DFT results

At the r2SCAN level, sulfur substituting for tellurium (S_Te) (site 5 of 5) in ordered Mg0.2Cd0.8Te (R3m) (substituted fraction x = 1/20) shows a lattice parameter a of 4.603 angstrom, a c-axis lattice parameter of 56.21 angstrom, an avg. dopant–NN distance (4 neighbors) of 2.590 angstrom and a relative variation of the volume per atom of -1.681 %.
According to r2SCAN, Mg5 Ni1 Pd4 (P4/mmm) has a lattice parameter a of 3.036 angstrom and a c-axis lattice parameter of 16.58 angstrom.
According to r2SCAN, indium substituting for aluminum (In_Al) in Al1 Ga5 P2 Sb4 (P3m1) (substituted fraction x = 1/4) has a lattice parameter a of 4.202 angstrom, a c-axis lattice parameter of 20.58 angstrom, an avg. dopant–NN distance (4 neighbors) of 2.743 angstrom and a relative variation of the volume per atom of 0.832 %.
At the r2SCAN level, tellurium substituting for selenium (Te_Se) (site 3 of 3) in ordered Mg0.5Zn0.5S0.625Se0.375 (P3m1) (substituted fraction x = 1/9) shows a lattice parameter a of 3.989 angstrom, a c-axis lattice parameter of 26.20 angstrom, an avg. dopant–NN distance (4 neighbors) of 2.694 angstrom and a relative variation of the volume per atom of 1.115 %.
At the HSE06 level, Sc2S3 (C2/c) shows a lattice parameter a of 6.495 angstrom, a b-axis length of 10.95 angstrom, a c-axis lattice parameter of 6.348 angstrom, a density of 2.912 g/cm3, a ⟨d_NN⟩ of 2.534 angstrom and a lattice angle β of the conventional cell of 109.9 degrees. As measured, Sc2S3 (orthorhombic, Fddd) has a density of 2.91 g/cm³ (298 K).
At the r2SCAN level, Mo substituting for Mn in MnGa2 (P4/mmm) (12.5% Mo) shows a lattice parameter a of 4.351 angstrom, a c-axis lattice parameter of 2.651 angstrom, an avg. dopant–NN distance (10 neighbors) of 2.612 angstrom and a relative variation of the volume per atom of 2.637 %.
At the r2SCAN+D3(BJ) level, alpha-As2Te3 (C2/m) shows a lattice parameter a of 14.55 angstrom, a b-axis length of 4.019 angstrom, a c-axis lattice parameter of 9.955 angstrom, a density of 6.099 g/cm3, a ⟨d_NN⟩ of 2.707 angstrom and a lattice angle β of the conventional cell of 95.05 degrees. Experiment gives As2Te3 (C2/m) a = 14.4 Å (300 K, on the paper's own axes) and a density of 6 g/cm³ (300 K).
At the r2SCAN level, gallium substituting for indium (Ga_In) (site 2 of 5) in Ag1 In12 Mg3 (P4/mmm) (with 4.17% gallium) shows a lattice parameter a of 4.578 angstrom, a c-axis lattice parameter of 18.15 angstrom, an avg. dopant–NN distance (12 neighbors) of 3.141 angstrom and a relative variation of the volume per atom of -0.858 %.
According to r2SCAN, germanium substituting for indium (Ge_In) (site 2 of 3) in As1 B3 In3 P5 (P3m1) (substituted fraction x = 1/9) has a lattice parameter a of 3.659 angstrom, a c-axis lattice parameter of 19.01 angstrom, an avg. dopant–NN distance (4 neighbors) of 2.341 angstrom and a relative variation of the volume per atom of -1.291 %.
According to r2SCAN, Au1 K5 O2 Te1 (P4/mmm) has a lattice parameter a of 5.380 angstrom and a c-axis lattice parameter of 9.234 angstrom.
At the r2SCAN level, Ag1 Ba1 Sb1 Sr1 (F-43m) shows a lattice parameter a of 8.141 angstrom.
According to r2SCAN, oxygen substituting for carbon (O_C) (site 3 of 5) in C5 Hf1 Mo1 Zr3 (R3m) (substituted fraction x = 1/15) has a lattice parameter a of 3.269 angstrom, a c-axis lattice parameter of 39.76 angstrom, an avg. dopant–NN distance (6 neighbors) of 2.386 angstrom and a relative variation of the volume per atom of -0.428 %.
According to r2SCAN, cobalt substituting for tantalum (Co_Ta) in A15 Ta3Au (Pm-3n) (substituted fraction x = 1/24) has a lattice parameter a of 5.187 angstrom, an avg. dopant–NN distance (14 neighbors) of 2.981 angstrom and a relative variation of the volume per atom of -1.334 %.
At the r2SCAN level, Cd1 Sn4 Te5 (I4/m) shows a lattice parameter a of 9.968 angstrom, a c-axis lattice parameter of 6.323 angstrom, a density of 6.476 g/cm3, a ⟨d_NN⟩ of 3.107 angstrom and an average distance from Cd to its 6 nearest neighbors of 3.104 angstrom.
According to r2SCAN, vanadium substituting for manganese (site 3 of 3) in La2 Mn3 P4 Rh1 (P-4m2) (substituted fraction x = 1/9) has a lattice parameter a of 3.946 angstrom, a c-axis lattice parameter of 10.70 angstrom and a relative variation of the volume per atom of 0.649 %.
At the r2SCAN level, ordered Cs0.5Rb0.5TlI2 (P2/m) shows a lattice parameter a of 8.975 angstrom, a b-axis length of 5.173 angstrom and a c-axis lattice parameter of 8.983 angstrom.
According to r2SCAN, sulfur substituting for oxygen (S_O) (site 3 of 3) in Li1 O6 Pb2 Ru1 (P21/c) (substituted fraction x = 1/24) has a lattice parameter a of 5.529 angstrom, a b-axis length of 5.583 angstrom, a c-axis lattice parameter of 9.743 angstrom, an avg. dopant–NN distance of 2.320 angstrom and a relative variation of the volume per atom of 3.539 %.
At the r2SCAN level, vanadium substituting for silicon (site 1 of 3) in C5 Ge1 Si5 Sn1 (P3) (substituted fraction x = 1/15) shows a lattice parameter a of 5.681 angstrom, a c-axis lattice parameter of 5.436 angstrom, an avg. dopant–NN distance (3 neighbors) of 1.991 angstrom and a relative variation of the volume per atom of 0.641 %.
According to r2SCAN+rVV10, lithium substituting for bismuth (Li_Bi) (site 2 of 2) in Bi4 Ge1 Te7 (P-3m1) (with 8.33% lithium) has a lattice parameter a of 4.326 angstrom, a c-axis lattice parameter of 24.13 angstrom, an avg. dopant–NN distance (6 neighbors) of 3.043 angstrom and a relative variation of the volume per atom of -2.638 %.
At the r2SCAN level, Ba4Nb3O10 (I4/mmm) shows a lattice parameter a of 4.101 angstrom and a c-axis lattice parameter of 29.78 angstrom.
At the PBEsol level, Al2 O7 V2 (C2/c) shows a lattice parameter a of 6.376 angstrom, a b-axis length of 8.053 angstrom and a c-axis lattice parameter of 10.07 angstrom.
According to r2SCAN, Cu substituting for Ir (next to 4 Ir and 8 Ta) in Ta3WIr4 (Pmmm) (1 in 16) has a lattice parameter a of 3.890 angstrom, a b-axis length of 3.990 angstrom, a c-axis lattice parameter of 8.012 angstrom, an avg. dopant–NN distance (12 neighbors) of 2.827 angstrom and a relative variation of the volume per atom of -0.344 %.
At the r2SCAN level, Al substituting for Cr in NbCrN (P4/nmm) (1 in 8) shows a lattice parameter a of 3.023 angstrom, a c-axis lattice parameter of 7.349 angstrom, an avg. dopant–NN distance of 2.093 angstrom and a relative variation of the volume per atom of 0.825 %.
According to r2SCAN, HfPtPd2Te8 (P3m1) has a lattice parameter a of 4.036 angstrom and a c-axis lattice parameter of 23.67 angstrom.
At the r2SCAN level, chlorine substituting for oxygen (Cl_O) (2-fold site) in Hg1 O6 Pd1 Rh2 (Cmmm) (substituted fraction x = 1/18) shows a lattice parameter a of 7.346 angstrom, a b-axis length of 10.54 angstrom, a c-axis lattice parameter of 3.080 angstrom, an avg. dopant–NN distance (2 neighbors) of 2.204 angstrom and a relative variation of the volume per atom of 3.426 %.
At the r2SCAN level, germanium substituting for phosphorus (Ge_P) in O8 P2 Ru1 Sr1 (C2/m) (substituted fraction x = 1/6) shows a lattice parameter a of 7.994 angstrom, a b-axis length of 5.268 angstrom, a c-axis lattice parameter of 7.421 angstrom, an avg. dopant–NN distance (4 neighbors) of 1.751 angstrom and a relative variation of the volume per atom of 1.344 %.
According to HSE06, bromine substituting for selenium (Br_Se) in Al1 Cu1 Se4 Sn1 (I-4) (substituted fraction x = 1/20) has a lattice parameter a of 5.664 angstrom, a c-axis lattice parameter of 11.26 angstrom, an avg. dopant–NN distance (3 neighbors) of 2.749 angstrom and a relative variation of the volume per atom of 1.423 %.
At the HSE06 level, Ni substituting for C in CuBC4N4 (P-43m) (1 in 16) shows a lattice parameter a of 5.445 angstrom, an avg. dopant–NN distance of 1.617 angstrom and a relative variation of the volume per atom of 0.234 %.
At the PBEsol level, Pb substituting for Al (next to 4 Cu) in CoCu3Al5 (C2) (1 in 20) shows a lattice parameter a of 5.656 angstrom, a b-axis length of 5.663 angstrom, a c-axis lattice parameter of 9.041 angstrom, an avg. dopant–NN distance (4 neighbors) of 2.545 angstrom and a relative variation of the volume per atom of 1.973 %.
At the r2SCAN level, copper substituting for beryllium (Cu_Be) in Be1 Cd2 Se1 Te2 (I-4m2) (substituted fraction x = 1/5) shows a lattice parameter a of 4.297 angstrom, a c-axis lattice parameter of 18.72 angstrom, an avg. dopant–NN distance (4 neighbors) of 2.606 angstrom and a relative variation of the volume per atom of 0.557 %.
According to r2SCAN, zirconium substituting for hafnium (Zr_Hf) (site 3 of 4) in ordered HfTa0.25Nb0.75N2 (Pm) (substituted fraction x = 1/8) has a lattice parameter a of 7.622 angstrom, a b-axis length of 3.056 angstrom, a c-axis lattice parameter of 7.656 angstrom, an avg. dopant–NN distance (6 neighbors) of 2.265 angstrom and a relative variation of the volume per atom of 0.213 %.
At the r2SCAN level, tin substituting for indium (Sn_In) (site 4 of 4) in As5 In7 Sb2 (I-4m2) (substituted fraction x = 1/14) shows a lattice parameter a of 4.434 angstrom, a c-axis lattice parameter of 43.67 angstrom, an avg. dopant–NN distance (4 neighbors) of 2.690 angstrom and a relative variation of the volume per atom of 1.043 %.